DFT results

At the r2SCAN level, Al2Ti2O7 (C2/m) shows an average Ti-site bond length (7 nearest neighbors) of 2.246 angstrom.